Calculated properties

Formula, Case, Theory, Remark, "Electron-impact ionization rate coefficient (Maxwellian electrons, kT = 2 eV) [m³/s]", "Electron-impact ionization rate coefficient (Maxwellian electrons, kT = 3 eV) [m³/s]", "Electron-impact ionization rate coefficient (Maxwellian electrons, kT = 5 eV) [m³/s]", "Electron-impact ionization rate coefficient (Maxwellian electrons, kT = 10 eV) [m³/s]"
gaseous AsH2(SiH3), name: (silyl)arsine, binary-encounter-Bethe (BEB) theory on Hartree-Fock orbitals with an ωB97M-V threshold, not checked against measurements, 3.2e-16, 2.5e-15, 1.6e-14, 7.5e-14